DFT results

r²SCAN+rVV10 predicts that the band of the O-H stretch of OH bonded to Si (one mode per cell) at the reacting site after the step O-H* + SiMe3(OEt) → O-SiMe2(OEt)* + CH4 on SiO₂(101) (α-cristobalite, 4.9 single silanols/nm²) (cell area 1.6 nm²) (remark: the product may have lower forms) has an average length of the stretching bonds of 0.963 Å and a k∥ (Cartesian, interatomic, along the bond) of 49.5 eV/Å².